Calculated properties

r2SCAN+rVV10 run on AlCrSb2 (space group No. 44), (121) slab finished: surface formation energy = 0.91 J m⁻²
r2SCAN run on Au3AgCu4 (space group No. 139), (110) slab finished: surface formation energy = 1.28 J m⁻²
r2SCAN run on TlMg3Zn8Te12 (space group P1), (001) surface (remark: may be polar) finished: surface formation energy = 0.33 J m⁻²
PBEsol run on U4Zr5C9 (space group I4/mmm), (001) surface finished: surface formation energy = 1.72 J m⁻²
r2SCAN run on SnIrSb (space group No. 216), (331) slab finished: surface formation energy = 0.69 J m⁻²
r2SCAN run on KTaO3 (space group Pm-3m), (100) surface finished: surface formation energy = 0.91 J m⁻²
r2SCAN+rVV10 run on uranium mononitride (space group No. 166), (01-12) slab finished: surface formation energy = 1.79 J m⁻²
r2SCAN run on RuCr3O6 (space group No. 5), (10-1) slab finished: surface formation energy = 1.65 J m⁻²